First-principles data

Crystal  Symmetry  Method  Volume [Å^3/atom]
monoclinic VNbTiSi6  P2, no. 3  PET-OMat-S (machine-learned potential)  14